Calculated properties

r2SCAN meta-GGA predicts that hexagonal CaNi5 intermetallic [P6/mmm, hexagonal] has a calculated bandgap energy of 0.00 eV.

r2SCAN meta-GGA predicts that monoclinic Ra3Si4P6 [P21/m, monoclinic] has a ρ of 4.89 g/cc, a ΔE vs. competing phases of -2 meV per atom and an energy of cohesion of 4.09 eV/atom.